Task: estimate the PW91 result for MoVN$_{2}$ (P4/mmm, no. 123).
Answer: avg. Fermi velocity v$_{F}$ 4.272 10⁵ m/s

Q: What does DFT (PBE) give for YMnAs (Cmcm)?
A: The magnetic moment is 0.00 μB/atom.

Q: What does DFT (PBEsol) give for ordered TiSi$_{0.625}$Ge$_{0.375}$ (P2/m, no. 10)?
A: The density of electronic states g(E) within roughly 0.4 eV on either side of the Fermi level is 0.577 states/eV per atom, the arithmetic mean of the Voigt and Reuss shear moduli is 60.41 GPa and the VRH-averaged elastic modulus E is 157.9 GPa.

Q: What does LAK give for ordered Na$_{0.5}$Li$_{0.5}$Se (P3m1, no. 156)?
A: The CBM effective mass is 0.38 m0.

Task: estimate the DFT-LDA result for TaSbS$_{5}$ (I4mm, no. 107).
Answer: density of electronic states g(E) within roughly 0.2 eV on either side of the Fermi level 0.418 states/eV per atom

Q: What does PET-MAD-S 1.6 (machine-learned potential) give for CaZrSn2Si2 (Imm2) (remark: doubtful: it relaxed to a cell whose proportions differ from the given one's by over 8%; without LO-TO splitting)?
A: The highest phonon wavenumber at q = 0 (without LO–TO splitting) is 324 cm⁻¹.

Task: estimate the AM05 result for FeSb (P6$_{3}$/mmc, no. 194).
Answer: density of electronic states g(E) within roughly 0.2 eV on either side of the Fermi level 1.012 states/eV per atom, avg. Fermi velocity v$_{F}$ 2.871 10⁵ m/s, spin polarization around the Fermi energy -45.08 % and highest spin moment of any atom 1.375 Bohr magnetons

Q: What does GW (G₀W₀@PBE) give for InAl$_{2}$PAs$_{2}$ (Imm2, no. 44)?
A: The calculated minimum vertical band gap is 2.094 eV.

Q: What does DFT (PBEsol) give for MgZnSe2 (R3m) (+1.5% uniaxial strain along [11-20])?
A: The V/N is 24.3 Å^3/atom.

Q: What does DFT (r2SCAN) give for CoPtPd$_{2}$Si$_{4}$ (Pm, no. 6)?
A: The density of electronic states g(E) within roughly 0.2 eV on either side of the Fermi level is 0.246 states/eV per atom.

Q: What does DFT (r2SCAN) give for ThAu (Cmcm) (+1.5% biaxial strain in the (001) plane)?
A: The lattice parameter a is 3.909 Å, the b-axis lattice constant is 11.99 Å, the c-axis lattice parameter is 4.503 Å, the density is 13.50 g/cm^3, the ⟨d$_{NN}$⟩ is 3.007 Å and the minimum first-shell coordination distance d$_{min}$ of Au is 2.910 Å.

Task: estimate the rev-vdW-DF2 result for Sn$_{3}$Ge$_{2}$C (P3m1, no. 156) (-3.6% isotropic strain within the (0001) plane).
Answer: density of electronic states g(E) within roughly 0.2 eV on either side of the Fermi level 0.294 states/eV per atom, total energy per atom referenced to zero strain 28.07 meV atom⁻¹ and avg. in-plane stress (+ = tension) -5.220 GPa

Q: What does r2SCAN+D3(BJ)-ATM give for β-InSe (-3% isotropic strain within the (0001) plane)?
A: The frequency of the lowest Γ-point optical mode (negative values denote imaginary frequencies) is 15.36 cm⁻¹.

Task: estimate the PET-OMAD-S+D3(BJ) (machine-learned potential) result for Sr$_{6}$Ru$_{2}$ZnO$_{12}$ (C2/m, no. 12) (+1.2% isotropic strain within the (001) plane).
Answer: V/N 13.4 Å^3/atom

Task: estimate the PET-MAD-S 1.6 (machine-learned potential) result for NiB (Cmcm) (+1.5% uniaxial strain along [001], other dimensions held).
Answer: frequency of the lowest Γ-point optical mode (negative values denote imaginary frequencies) 180.3 cm⁻¹

Task: estimate the DFT-LDA result for ScLaInAlO$_{6}$ (R3, no. 146).
Answer: formation energy -3.27 eV per atom

Q: What does GFN1-xTB (tight binding) give for SiSn (F-43m)?
A: The E − E(R-3m) is 132.1 meV atom⁻¹.

Q: What does SevenNet-0 (machine-learned potential) give for MnFePtNi$_{5}$ (Immm, no. 71)?
A: The formation energy is -0.07 eV per atom.

Q: What does revPBE give for Au (Fm-3m)?
A: The density of electronic states g(E) within roughly 0.2 eV on either side of the Fermi level is 0.287 states/eV per atom and the avg. Fermi velocity v$_{F}$ is 13.67 10⁵ m/s.

Q: What does PW91 give for β-PbO$_{2}$ (ε_[001] = -1%, uniaxial)?
A: The frequency of the lowest Γ-point optical mode (negative values denote imaginary frequencies) is -97.62 cm⁻¹.

Task: estimate the WC result for Ni$_{3}$Fe (Pmmn, no. 59) (+2% isotropic strain within the (001) plane).
Answer: calculated band-gap energy 0.00 eV

Q: What does DFT (PBEsol) give for W$_{3}$SeO$_{12}$ (P4mm, no. 99) (at 4 GPa) (remark: doubtful)?
A: The density of electronic states g(E) within roughly 0.4 eV on either side of the Fermi level is 0.092 states/eV per atom.

Q: What does DFT (PBEsol) give for a nanosheet of Pt3SSe4Te (remark: doubtful)?
A: The VBM depth below vacuum is 5.66 eV.

Q: What does PBE+D3(BJ) give for ordered W$_{0.75}$Mo$_{0.25}$S$_{1.5}$Se$_{0.5}$ (Imm2, no. 44) (+2% isotropic strain within the (010) plane)?
A: The longest S–X distance (X = first-shell neighbor) is 2.428 Å and the relative change in the (010) interplanar spacing is -0.664 %.